DFT results

Calculations on an O atom (bonded to 2 In and 1 Ga at 1.84 to 2.19 Å) in non-crystalline InGaZnO4 formed by cooling at 3 kelvin per picosecond (pristine structure from quench run 4) with r²SCAN with semicore states (remark: such values missed their lab check; a learned potential made the glass) yield a nuclear quadrupole coupling constant C_Q of ¹⁷O of 4.31 MHz.